DFT results

LiZn(CO<sub>3</sub>)(OH) in Pmn2<sub>1</sub>, No. 31 by r²SCAN shifted to the HSE06 gap → refractive index at long wavelengths 1.58, electronic permittivity 2.49, refractive index at 589 nm 1.59, birefringence at long wavelengths 0.136, birefringence at 589 nm 0.142, Abbe number 65
La<sub>6</sub>Mg<sub>23</sub>Te in Fm-3m, No. 225 by r²SCAN → shear modulus 24.4 GPa, Young's modulus 60.9 GPa, Poisson ratio 0.25, density 3.18 g/cm³, hydrostatic bulk modulus 40.1 GPa, universal anisotropy index 0.34
AlPoCl in Pnnm, No. 58 by r²SCAN+rVV10 → calculated least direct gap with spin-orbit coupling 2.15 eV
C<sub>14</sub>H<sub>12</sub>Br<sub>2</sub>N<sub>2</sub>Pb in C2/c, No. 15 by HSE06 → calculated band gap 3.1 eV
Zr2GaSb3 in P-4m2 by r²SCAN → reflectance (450 nm) 50 %, reflectance (550 nm) 45 %, reflectance (633 nm) 44 %, reflectance (650 nm) 44 %
hexagonal Laves phase TaCr<sub>2</sub> by r²SCAN → states at Fermi level with spin-orbit coupling 0.79 per eV per atom, cohesive energy with spin-orbit coupling 4.76 eV/atom
C<sub>6</sub>H<sub>10</sub>CoO<sub>6</sub> in C2/c, No. 15 by r²SCAN+U+rVV10 → elastic constant (C46) -1.0 GPa
Na<sub>3</sub>Ba<sub>2</sub>YbBiSb<sub>2</sub> in Amm2, No. 38 by r²SCAN+rVV10 → mean Bader charge (Na) 0.77 e, mean Bader charge (Ba) 1.22 e, mean Bader charge (Yb) 1.32 e, mean Bader charge (Bi) -2.06 e, mean Bader charge (Sb) -2.00 e
Sr<sub>2</sub>GaTiO<sub>6</sub> in Fm-3m, No. 225 by r²SCAN → volume 12 Å³ per atom
LiTl<sub>4</sub>Pa<sub>3</sub>Se<sub>8</sub> in R-3m, No. 166 by r²SCAN+rVV10 → volume 29 Å³ per atom
NiPo in P63/mmc by r²SCAN → electrons per atom (filled shells, Ni 3d) 9.0, band centre from the Fermi level (filled shells, Ni 3d) -1.76 eV, electrons per atom (filled shells, Po 6p) 4.2, band centre from the Fermi level (filled shells, Po 6p) -4.20 eV
AuTi<sub>4</sub>N<sub>3</sub> in P6<sub>3</sub>/mmc, No. 194 by r²SCAN → permittivity at 633 nm (ε1) -9.4, permittivity at 633 nm (ε2) 22
W<sub>2</sub>Mn<sub>2</sub>Fe<sub>2</sub>GaAl in P-4m2, No. 115 by r²SCAN → plasma frequency 2.94 eV, rms Fermi velocity 3.93 ×10⁵ m/s, resistivity times mean free path 23.1 ×10⁻¹⁶ Ω m², lowest plasma frequency 1.57 eV, highest plasma frequency 3.42 eV, resistivity times mean free path along best axis 17.3 ×10⁻¹⁶ Ω m²
Na<sub>3</sub>AcPu<sub>2</sub>S<sub>6</sub> in C2/m, No. 12 by r²SCAN → nearest neighbours (Pu–S) 2.82 Å, nearest neighbours (Na–S) 2.89 Å, nearest neighbours (Ac–S) 2.96 Å
C<sub>7</sub>H<sub>6</sub>CuMo<sub>2</sub>N<sub>4</sub>O<sub>7</sub> in P-1, No. 2 by r²SCAN+rVV10 → mean spins with what they induce (Cu) 1 μB
Bi<sub>2</sub>FeTiO<sub>6</sub> in C2/c, No. 15 by r²SCAN+U → net magnetic moment 0.0 μB per atom